First-principles data

unsupported 8-cation-layer slab model of the (01$\bar{1}$2) surface of α-Al$_{2}$O$_{3}$ (corundum, R$\bar{3}$c), hkl referred to a 4.8×4.8×13.0 Å cell, p(2×2) surface cell, clean surfaces, 2 Mg substituting Al and 1 O vacancy per 97 Å², dopants in the topmost cation layer
functional: r2SCAN+rVV10
remark: not checked against measurements
mean Δ bond vector, doped vs undoped, in cation layer 7 from the dopant-side face: 0.00 Å
mean Δ bond vector, doped vs undoped, in cation layer 8 from the dopant-side face: 0.00 Å